Computed values

Q: What does r²SCAN give for Zr$_{2}$InC in R-3m?
A: The calculated bandgap energy is 0.00 eV.

Q: What does r²SCAN give for RaGeO$_{3}$ in P6$_{3}$/mmc?
A: The calculated bandgap energy is 4.16 eV.

Task: estimate the GW (G₀W₀@r2SCAN) result for Cs$_{4}$MgCd$_{5}$Te$_{2}$S$_{6}$ in P2$_{1}$ (start: r²SCAN).
Answer: calculated bandgap energy 3.57 eV

Q: What does HSE give for LiCuBeSnS$_{4}$ in I-4?
A: The calculated bandgap energy is 2.63 eV.